Computed values

a-SiO2 with an OH site density of 4.1 sites/nm², reaction OH* + ethanedithiol → C2H5S2* + H2O (ethanedithiol = 1,2-ethanedithiol), surface cell area 1.45 nm², p = 10 Pa / transition-state theory on r2SCAN+rVV10 (remark: this method missed its lab check on sticking probabilities; one patch of a glass that a learned potential made; the slab has a lower form) / log10 of the net rate per site in s⁻¹, ignoring competing reactions (150 °C) -11.3 / log10 of the net rate per site in s⁻¹, ignoring competing reactions (250 °C) -9.6 / log10 of the net rate per site in s⁻¹, ignoring competing reactions (350 °C) -8.4 / log10 of the net rate per site in s⁻¹, ignoring competing reactions (450 °C) -7.5
bare W(110), reaction Ru(EtCp)2 → C14H17Ru* + H* (by C-H scission; Ru(EtCp)2 = bis(ethylcyclopentadienyl)ruthenium) at a full inhibitor layer of butanethiol (bound by BuSH → C4H9* + S* + ½ H2; 2.7 per nm²), 1.48 nm² cell, gas at 10 Pa / transition-state theory on optB88-vdW//r2SCAN+rVV10 (remark: not checked against measurements; an unconfirmed saddle; assumes that the H is carried off; the inhibitors move aside, over an unknown barrier; with estimated vibrations) / log10 of the net rate per site in s⁻¹, ignoring competing reactions (150 °C) -3.7 / log10 of the net rate per site in s⁻¹, ignoring competing reactions (250 °C) -3.3 / log10 of the net rate per site in s⁻¹, ignoring competing reactions (350 °C) -3.1
a-HfO2 with an OH site density of 6.7 sites/nm², reaction O-H* + SiMe2(NMe2)2 → O-SiMe2(NMe2)* + HNMe2 (SiMe2(NMe2)2 = bis(dimethylamino)dimethylsilane), surface cell area 1.19 nm², p = 10 Pa / transition-state theory on optB88-vdW//r2SCAN+rVV10 (remark: r2SCAN+rVV10 missed its lab check on sticking probabilities; one patch of a glass that a learned potential made; other bonds change too) / log10 of the net rate per site in s⁻¹, ignoring competing reactions (150 °C) 1.4 / log10 of the net rate per site in s⁻¹, ignoring competing reactions (250 °C) 0.2 / log10 of the net rate per site in s⁻¹, ignoring competing reactions (350 °C) -0.6 / log10 of the net rate per site in s⁻¹, ignoring competing reactions (450 °C) -1.2
pristine Ru(0001), reaction HfCp(NMe2)3 → Hf(C5H5)(NMe2)2* + NMe2* (HfCp(NMe2)3 = (cyclopentadienyl)tris(dimethylamido)hafnium) at a full inhibitor layer of HCOOH (bound by HCOOH → CHO2* + ½ H2; 7.6 per nm²), less one molecule per cell,, surface cell area 1.57 nm², p = 10 Pa / transition-state theory on optB88-vdW//r2SCAN+rVV10 (remark: not checked against measurements; an unconfirmed saddle; the inhibitors move aside, over an unknown barrier; with estimated vibrations) / log10 of the net rate per site in s⁻¹, ignoring competing reactions (150 °C) -17.6 / log10 of the net rate per site in s⁻¹, ignoring competing reactions (250 °C) -15.6 / log10 of the net rate per site in s⁻¹, ignoring competing reactions (350 °C) -14.2
amorphous Si3N4, surface groups: 4.3 NH2/nm² + 4.3 NH/nm², reaction N-H* + Ru(tmm)(CO)3 → N-Ru(CO)3(tmm·H)* (Ru(tmm)(CO)3 = tricarbonyl(trimethylenemethane)ruthenium) at a full inhibitor layer of 2,2,6,6-tetramethyl-3,5-heptanedione (enol) (bound by Hthd + NH2* → C11H19O2* + NH3; 1.7 per nm²), surface cell area 1.16 nm², p = 10 Pa / transition-state theory on HSE06-D3(BJ)//r2SCAN+rVV10 (remark: not checked against measurements; from a constrained structure, not a true saddle; its edge-sharing tetrahedra may be unusually reactive; one patch of a glass that a learned potential made; the final products' energy is unknown; the slab has a lower form; with estimated vibrations) / log10 of the net rate per site in s⁻¹, ignoring competing reactions (150 °C) -50.2 / log10 of the net rate per site in s⁻¹, ignoring competing reactions (250 °C) -40.7 / log10 of the net rate per site in s⁻¹, ignoring competing reactions (350 °C) -34.2
bare Cu(111), reaction MoCp2H2 → C10H11Mo* + H* (by C-H scission; MoCp2H2 = bis(cyclopentadienyl)dihydridomolybdenum), 0.88 nm² cell, gas at 10 Pa / transition-state theory on rev-vdW-DF2//r2SCAN+rVV10 (remark: this method missed its lab check on sticking probabilities; assumes that the H is carried off; with estimated vibrations) / log10 of the net rate per site in s⁻¹, ignoring competing reactions (150 °C) 3.7 / log10 of the net rate per site in s⁻¹, ignoring competing reactions (250 °C) 3.1 / log10 of the net rate per site in s⁻¹, ignoring competing reactions (350 °C) 2.5 / log10 of the net rate per site in s⁻¹, ignoring competing reactions (450 °C) 2.1
amorphous Al2O3 with 7.2 OH per nm², carrying the product of Mo(cht)(CO)3 → Mo(cht)(CO)2* + CO, reaction Mo(cht)(CO)2* + H2 → MoH(CO)2(cht·H)*, surface cell area 1.11 nm², p = 10 Pa / transition-state theory on HSE06-D3(BJ)//r2SCAN+rVV10 (remark: not checked against measurements; a higher saddle may lie on the way; one patch of a glass that a learned potential made; the product can fall back, so it assumes a further step that takes 1 s; the slab has a lower form; with estimated vibrations) / log10 of the net rate per site in s⁻¹, ignoring competing reactions (150 °C) -16.0 / log10 of the net rate per site in s⁻¹, ignoring competing reactions (250 °C) -14.9 / log10 of the net rate per site in s⁻¹, ignoring competing reactions (350 °C) -14.2 / log10 of the net rate per site in s⁻¹, ignoring competing reactions (450 °C) -13.6
bare Mo(110), reaction C5H7O2* + H2 → Hacac + H* at a full inhibitor layer of acetylacetone (enol) (bound by Hacac → C5H7O2* + ½ H2; 3.3 per nm²), 1.54 nm² cell, gas at 10 Pa / transition-state theory on optB88-vdW//r2SCAN+rVV10 (remark: r2SCAN+rVV10 missed its lab check on layers' densities and losses; the loss may only thin the layer) / log10 of the net rate per site in s⁻¹, ignoring competing reactions (150 °C) -7.2 / log10 of the net rate per site in s⁻¹, ignoring competing reactions (250 °C) -5.4 / log10 of the net rate per site in s⁻¹, ignoring competing reactions (350 °C) -4.1 / log10 of the net rate per site in s⁻¹, ignoring competing reactions (450 °C) -3.2